DFT results

r2SCAN meta-GGA run on Cu4 Mn6 O15 S4 Sr8 (C2/m, no. 12) finished: PDOS(EF) of strontium 4d orbitals per eV per atom of Sr = 0.008, PDOS(EF) of copper 3d orbitals per eV per atom of Cu = 0.003, PDOS(EF) of manganese 3d orbitals per eV per atom of Mn = 0.19, PDOS(EF) of oxygen 2p orbitals per eV per atom of O = 0.051, PDOS(EF) of sulfur 3p orbitals per eV per atom of S = 0.004